ordered Ag2Te0.5S2.5 (I4/m), (112) facet by r2SCAN+rVV10 → work function 5.4 eV
PdLaSi2 (Cmcm), (131) facet by DFT (r2SCAN) → work function 3.7 eV
Al2Ir2La (P4/nmm), (111) facet by DFT (r2SCAN) → work function 3.6 eV
AlFe3Sc2 (P63/mmc), (11-22) facet by DFT (r2SCAN) → work function 3.7 eV
W5N6 (P63/mcm), (10-10) facet by DFT (r2SCAN) → work function 4.3 eV
GaIn2Na (P4/mmm), (111) facet by DFT-PBEsol → work function 3.4 eV
Sn6PdBa2 (P-3m1), (20-21) facet by DFT (r2SCAN) → work function 3.5 eV
NiHf2As (P21/m), (111) facet, treated as non-magnetic by r2SCAN+rVV10 → work function 4.0 eV
Y5SiS4 (I4/m), (110) surface by DFT (r2SCAN) → work function 2.2 eV
AgMg2 (I4/mmm), (001) facet by DFT (r2SCAN) → work function 3.3 eV
Ni3Pr2Ge5 (Ibam), (010) facet, treated as non-magnetic by DFT (r2SCAN) → work function 4.1 eV
ReTa2B2 (P4/mbm), (100) facet by DFT (r2SCAN) → work function 4.3 eV
Y3AuO (Pnma), (010) surface by r2SCAN+rVV10 → work function 3.1 eV
Pd6Te (R-3m), (10-17) facet by DFT (r2SCAN) → work function 4.9 eV
CaCo2P2 (I4/mmm), (105) surface by DFT (r2SCAN) → work function 3.2 eV
Ta3W2 (I4/mmm), (001) surface by r2SCAN+rVV10 → work function 4.1 eV
Mo3Ti (Immm), (015) facet by DFT (r2SCAN) → work function 3.9 eV
C15 Pd2Ca (Fd-3m), (111) facet by DFT (r2SCAN) → work function 2.8 eV
Ga3CuTa2 (P63/mmc), (21-30) facet by DFT (r2SCAN) → work function 4.3 eV
Sn4PdCo (P4/mmm), (102) facet by DFT (r2SCAN) → work function 4.4 eV
Ca2Cd5 (Ibam), (010) surface by DFT (r2SCAN) → work function 3.4 eV
CoSc (Pm-3m), (221) facet by DFT (r2SCAN) → work function 3.5 eV
BeHf3N (Cmcm), (130) facet by DFT (r2SCAN) → work function 3.9 eV
Pb3ZnLa5 (P63/mcm), (11-22) facet by DFT (r2SCAN) → work function 3.2 eV